First-principles data

Calculations on a P-on-S antisite defect in CdInPS [R3m] (in the growth that favours it most) with r2SCAN+rVV10 with HSE06 band edges yield a defect formation energy E^f for a mid-gap Fermi level of 0.57 eV.